First-principles data

Crystal	Symmetry	Case	Theory	Remark	Result	experimental value
Sn4SSeTe2	R3m	+2.4% biaxial strain in the (11-20) plane	r²SCAN	-	lattice constant a 4.397 Å; lattice constant c 44.58 Å; density 5.721 g/cm³; strain normal to the (11-20) plane -1.372 %	-
Sr2GaSi	C2	-	r²SCAN	-	lattice constant a 4.723 Å; lattice constant b 11.79 Å; lattice constant c 4.228 Å; density 3.853 g/cm³; mean distance to the nearest neighbour 2.937 Å; mean distance from Ga to its 2 nearest neighbours 2.576 Å	-
ScO2	P-1	+2% uniaxial strain along [001]	r²SCAN	-	lattice constant a 3.462 Å; lattice constant b 5.228 Å; lattice constant c 6.197 Å; density 3.866 g/cm³; mean distance to the nearest neighbour 1.908 Å; shortest distance from Sc to its first shell of neighbours 2.036 Å	-
PSF3	Pmn21	at 1 GPa	HSE06+D3	doubtful: two programs disagree under rVV10	lattice constant a 6.523 Å; change in volume -10.13 %	-
LaRu2GeP	I4mm	-	r²SCAN	-	lattice constant a 4.178 Å; lattice constant c 10.27 Å; density 8.236 g/cm³; mean distance to the nearest neighbour 2.531 Å	-
Zr5In	Cmmm	-	r²SCAN	-	lattice constant a 4.467 Å; lattice constant b 13.77 Å; lattice constant c 4.443 Å; density 6.939 g/cm³; mean distance to the nearest neighbour 3.150 Å	-
HgSe	P3221	-0.75% strain applied along the [1-100] axis	HSE	-	lattice constant a 4.513 Å; lattice constant c 9.938 Å; density 7.909 g/cm³; mean distance to the nearest neighbour 2.486 Å; shortest distance from Se to its first shell of neighbours 2.486 Å; longest distance from Se to its first shell of neighbours 2.487 Å	unstrained HgSe (tiemannite, F-43m): density = 8.2 g/cm³
Ba2LaRuO6	P-1	under biaxial strain of -0.5% in the (100) plane	HSE	not the ground state	lattice constant a 6.012 Å; lattice constant b 5.978 Å; lattice constant c 6.009 Å; density 6.561 g/cm³; mean distance to the nearest neighbour 2.144 Å; shortest distance from Ba to its first shell of neighbours 2.734 Å	-
La3FeBi	R3m	-	GGA-PBEsol	-	lattice constant a 7.324 Å; lattice constant c 9.047 Å; density 8.079 g/cm³; mean distance from Fe to its 6 nearest neighbours 2.603 Å	-
SiS2	P42/nmc	-	r²SCAN+D3(BJ)	-	lattice constant a 3.358 Å; lattice constant c 11.06 Å; density 2.456 g/cm³; mean distance to the nearest neighbour 2.147 Å; mean distance from Si to its 4 nearest neighbours 2.147 Å	SiS2 (Ibam): density = 2020 kg/m³ (298 K)
ScNbSi	P4/nmm	-	r²SCAN	-	lattice constant a 3.898 Å; lattice constant c 7.343 Å; density 4.940 g/cm³; mean distance to the nearest neighbour 2.764 Å; mean distance from Nb to its 8 nearest neighbours 2.741 Å	-
InGa3AsSb3	R3m	-	r²SCAN	-	lattice constant a 4.333 Å; lattice constant c 42.62 Å; density 5.494 g/cm³; mean distance to the nearest neighbour 2.608 Å	-